First-principles data

Q: What does RPBE on rescaled r²SCAN geometries give for Cl migration by the interstitial mechanism in Al3Sc [Pm-3m] (remark: not checked against measurements)?
A: The 3D migration energy barrier E$_m$ without zero-point correction is 0.48 eV and the ZPE-corrected 3D migration barrier (ZPE from r2SCAN) is 0.49 eV.

Q: What does r²SCAN+rVV10 on rescaled r²SCAN geometries give for Cl$_{i}$ migration in Rh [Fm$\bar{3}$m] (remark: not checked against measurements; the small cell strains the interstitial, raising its energy; the small cell strains the saddle, raising its energy)?
A: The 3D migration energy barrier E$_m$ without zero-point correction is 1.36 eV and the ZPE-corrected 3D migration barrier (ZPE from r2SCAN) is 1.35 eV.

Task: estimate the PBEsol on rescaled r²SCAN geometries result for C migration by the interstitial mechanism in CoAl [Pm-3m] (remark: not checked against measurements; run without spin, though r2SCAN would give the crystal moments).
Answer: 3D migration energy barrier E$_m$ without zero-point correction 0.65 eV and ZPE-corrected 3D migration barrier (ZPE from r2SCAN) 0.62 eV

Q: What does r²SCAN+rVV10 on rescaled r²SCAN geometries give for Cl$_{i}$ migration in NiAl [Pm$\bar{3}$m] (remark: not checked against measurements; the small cell strains the interstitial, raising its energy; the small cell strains the saddle, raising its energy)?
A: The 3D migration energy barrier E$_m$ without zero-point correction is 0.28 eV and the ZPE-corrected 3D migration barrier (ZPE from r2SCAN) is 0.26 eV.